| Compound | System | Method | Remark | Initial-state O 1s binding-energy shift (relative to its element's mean in the defect-free film) [eV] | Initial-state O 1s binding-energy shift (relative to the same atom without the defect) [eV] |
|---|---|---|---|---|---|
| amorphous InGaZnO4 | O atom (bonded to 2 In and 1 Ga; 3.09 Å from the defect) at an O vacancy holding one H (charge -1; as H on metal; the missing O was bonded to 1 In, 1 Ga and 1 Zn; nearest metals In at 1.6 Å, Ga at 1.7 Å, Zn at 2.5 Å, Zn at 2.7 Å and Ga at 3.7 Å) | r2SCAN meta-GGA | not checked against measurements; a learned potential made the glass; metals trap two of the electrons, and in HSE06 such forms are almost never as stable as charge +1; without the cell's charged background, about 0.2 eV higher per unit of positive charge; with the core hole its sign may differ | 0.20 | -0.22 |
| amorphous In-Zn-O with In:Zn = 1:2 | O atom (bonded to 2 In and 2 Zn; 3.58 Å from the defect) at an O vacancy holding one H (charge -1; as H on metal; the missing O was bonded to 1 In and 2 Zn; nearest metals Zn at 1.8 Å, Zn at 2.0 Å, In at 2.2 Å, In at 3.2 Å and Zn at 3.3 Å) | r2SCAN meta-GGA | not checked against measurements; a learned potential made the glass; it may ionize in a larger cell; metals trap two of the electrons, and in HSE06 such forms are almost never as stable as charge +1; without the cell's charged background, about 0.2 eV higher per unit of positive charge; with the core hole its sign may differ | -0.14 | -0.45 |